{"formula": "InAs", "case": "Si dopant on an As site (Si_As)", "xc": "HSE06 hybrid DFT", "r_min(Si–In), charge state q = 0 [Å]": 2.55, "Si displacement from the ideal lattice site, charge state 0 [Å]": 0.00}